Y₂RhSi₂ (space group C2/m, no. 12), Ag_Rh, 1 in 6; r2SCAN meta-GGA; substitutional energy: 1.86 eV